Simulation summary

DFT-r2SCAN predicts that AlCaB3O7 in #156 has a magnetic moment of 0.0 μ_B/atom. DFT-HSE06 gives AlCdAsSe in #160 a magnetic moment of 0.0 μ_B/atom. DFT-r2SCAN gives Hf2MgN3 in #62 a magnetic moment of 0.0 μ_B/atom. DFT-r2SCAN predicts that Ra2Hf2Si3O12 in P213 has a magnetic moment of 0.0 μ_B/atom. r²SCAN+U gives Mn4Sr7O15 in #14 a magnetic moment of 0.0 μ_B/atom. DFT-r2SCAN predicts that ZrAl3MgN5 in #160 has a magnetic moment of 0.0 μ_B/atom. r²SCAN+rVV10 predicts that Ta2Nb4GaAl3 in Immm has a magnetic moment of 0.0 μ_B/atom. DFT-r2SCAN gives MgZnO2 in R-3m a magnetic moment of 0.0 μ_B/atom. DFT-r2SCAN gives GeSb4Te6I2 in #20 a magnetic moment of 0.0 μ_B/atom. r²SCAN+rVV10 gives Mg3Te2Se in Imm2 a magnetic moment of 0.0 μ_B/atom. DFT-r2SCAN predicts that ZnLi2GeS4 in #82 has a magnetic moment of 0.0 μ_B/atom. DFT-r2SCAN gives Sc3Te2S2 in C2/m a magnetic moment of 0.0 μ_B/atom.